Simulation summary

ordered W₀.₇₅Mo₀.₂₅O₃ (space group Pmmm, orthorhombic), -1.6% biaxial strain in the (010) plane by r2SCAN meta-GGA (remark: doubtful) → hole conductivity effective mass (directional harmonic mean) 1.647 m_0
AuBi₂LiSe₄ (space group P2/m, monoclinic) by BEEF-vdW (remark: doubtful: it includes the strain energy of another functional's geometry) → heat of formation -0.41 eV/atom
K3AlF6 (space group I4/m) by PET-MAD-S 1.6 (machine-learned potential) → atomic volume 15.4 A^3/atom
HgS₂Se₃Zn₄ (space group R3m, rhombohedral), -2.4% biaxial strain in the (10-10) plane by HSE06 hybrid DFT → calculated direct gap Eg,dir 1.866 eV, strain energy per atom 9.625 meV per atom, mean in-plane normal stress in the tension-positive convention -2.740 GPa